Within r2SCAN+rVV10, a substitutional Ag impurity at the Mo site in 2H-MoTe2 [P63/mmc] is found to have a silver Bader net charge at a total defect charge of +1 of 0.03 e, a silver Bader net charge at a total defect charge of 0 of 0.04 e, a silver Bader net charge at a total defect charge of -1 of 0.07 e and a silver Bader net charge at a total defect charge of -2 of 0.04 e. Within DFT-r2SCAN, a substitutional Ag impurity at the Li site in LiNbO3-type LiTaO3 is found to have a silver Bader net charge at a total defect charge of +4 of 1.55 e, a silver Bader net charge at a total defect charge of +3 of 1.39 e, a silver Bader net charge at a total defect charge of +2 of 1.23 e, a silver Bader net charge at a total defect charge of +1 of 1.01 e and a silver Bader net charge at a total defect charge of 0 of 0.68 e.